| Compound | Symmetry | Case | Theory | Magnetic moment [μ_B/atom] |
|---|---|---|---|---|
| tetragonal Ni8P | I4/mmm, #139 | (110)-oriented surface, 10.3 Å thick film | DFT (PBEsol) | 0.29 |